Simulation summary

Formula; System; Functional; Remark; net growth per cycle (GPC) of Pt at 400 °C [atoms/nm²]
thermal ALD of Pt on Pt(111) using Pt(CH₂CHCH₂)₂ and (CH₃)₃CNH₂; doses: 10 Pa for 2 s then 100 Pa for 10 s, with 5 s purges; a mean-field microkinetic model on r2SCAN+rVV10//rev-vdW-DF2 (worse than guessing on published processes); "this model missed its lab check; the precursor already loosens a ligand as it lands; the model has no sink for the precursor's carbon, so any that stays limits growth; unlimited, CVD-like growth from an endless supply of gas, with solid C favoured; not yet steady"; 1.6